Calculated properties

| Formula | Space group | System | Method | Remark | Result |
|---|---|---|---|---|---|
| Ga3B2P3Sb2 | R3m | at 8 GPa | DFT-LDA | doubtful: the k-mesh, or the interpolation on it, may be too coarse | average DOS within approximately ±0.2 eV of the Fermi level 0.125 states/eV per atom |
| alpha-ditantalum carbide | P-3m1, No. 164 | (0001)-plane biaxial strain: -2% | WC | - | average DOS within approximately ±0.2 eV of the Fermi level 0.221 states/eV per atom |
| Pt2Ni2GeSi3 | Pm | -1% biaxial strain in the (010) plane | DFT-LDA | - | average DOS within approximately ±0.2 eV of the Fermi level 0.331 states/eV per atom |
| FeBr2 (iron dibromide) | - | 2D form, ε_biax = +2% in plane | DFT (r2SCAN) | - | average DOS within approximately ±0.2 eV of the Fermi level 0.960 states/eV per atom; spin polarization near EF -100 %; maximum atom-resolved spin moment 3.593 Bohr magnetons; strain energy Es 4.905 meV/atom; average in-plane stress σ2D (+ tensile, − compressive) 0.975 N/m |
| K6CSe | R-3m, No. 166 | - | rSCAN | - | average DOS within approximately ±0.2 eV of the Fermi level 0.756 states/eV per atom |
| HfSnP2Cl2 | Pm, No. 6 | - | PBE+D3(BJ) | - | average DOS within approximately ±0.2 eV of the Fermi level 0.420 states/eV per atom |
| VNbC2 | P-6m2, No. 187 | at 10 GPa | DFT (r2SCAN) | doubtful: the cells may be in different spin or electronic states, so their differences needn't come from the stated change | average DOS within approximately ±0.2 eV of the Fermi level 0.538 states/eV per atom; average Fermi velocity 3.436 10⁵ m/s; spin polarization near EF 16.23 %; maximum atom-resolved spin moment 0.750 Bohr magnetons |
| ordered TiSi0.5Ge0.5 | Pmmm, No. 47 | (100)-plane biaxial strain: -1.2% | DFT-LDA | - | average DOS within approximately ±0.2 eV of the Fermi level 0.558 states/eV per atom; strain energy Es 2.801 meV/atom; mean in-plane stress σ∥ (positive = tensile) -2.612 GPa |
| Mg3Na2P2S | P4/mmm, No. 123 | (001)-plane biaxial strain: -2.4% | DFT (r2SCAN) | - | average DOS within approximately ±0.2 eV of the Fermi level 0.159 states/eV per atom; strain energy Es 9.609 meV/atom; mean in-plane stress σ∥ (positive = tensile) -3.425 GPa |
| TiAs | P63/mmc | - | DFT (r2SCAN) | - | average DOS within approximately ±0.2 eV of the Fermi level 0.467 states/eV per atom |
| Ag4CuNiSn2 | Pm, No. 6 | (010)-plane biaxial strain: -2.4% | DFT (PBE) | - | average DOS within approximately ±0.2 eV of the Fermi level 0.376 states/eV per atom |
| ordered CrP0.5As0.5 | P-6m2, No. 187 | - | DFT (PBE) | - | average DOS within approximately ±0.2 eV of the Fermi level 0.646 states/eV per atom; average Fermi velocity 3.307 10⁵ m/s; spin polarization near EF 25.20 %; maximum atom-resolved spin moment 2.262 Bohr magnetons |
| TiZrCN | R3m, No. 160 | - | AM05 | - | average DOS within approximately ±0.2 eV of the Fermi level 0.314 states/eV per atom; average Fermi velocity 6.452 10⁵ m/s |
| InNaO | P4/mmm, No. 123 | - | DFT (PBE) | - | average DOS within approximately ±0.2 eV of the Fermi level 0.208 states/eV per atom; average Fermi velocity 6.305 10⁵ m/s |
| Zr2PtAg | P4/mmm | - | revPBE | - | average DOS within approximately ±0.2 eV of the Fermi level 1.020 states/eV per atom; average Fermi velocity 3.761 10⁵ m/s |
| Ga4PSb3 | P-43m | - | DFT (PBE) | doubtful | average DOS within approximately ±0.2 eV of the Fermi level 0.023 states/eV per atom |